Computed values

Bi2Th (P4/nmm) | DFT (r2SCAN) (remark: doubtful) | N(E) within ~0.2 eV of E_F 0.382 states/eV per atom
MgNi (110) surface (Pm-3m), 10.6 Å thick | r2SCAN+rVV10 | N(E) within ~0.2 eV of E_F 0.492 states/eV per atom
CoRh (P-6m2) | RPBE | N(E) within ~0.2 eV of E_F 1.070 states/eV per atom | mean Fermi speed 3.655 10⁵ m/s | spin polarization P close to the Fermi level -27.82 % | largest local spin magnetic moment μ_spin 1.971 μ_B
aluminium antimonide (AlSb) (R-3m) | DFT (LDA) | N(E) within ~0.2 eV of E_F 0.433 states/eV per atom | mean Fermi speed 11.00 10⁵ m/s